HISS+SOC predicts that TiTa2Nb2C4 (Cm, monoclinic) (remark: doubtful: it includes the strain energy of another functional's geometry) has a ΔH_mix relative to TiNb4C4 (I4/m) and TiTa4C4 (I4/m) of -1.834 meV per atom.